Computed values

ωB97M-V/SMD//B3LYP-D4 with no outer waters predicts that aqueous [MoCl4(H2O)2] (distorted octahedral, triplet) has a WBI_min(Mo–Cl) of 0.79, a largest WBI among the Mo–Cl bonds of 0.84 and a Wiberg bond order between Mo and coordinated water of 0.28.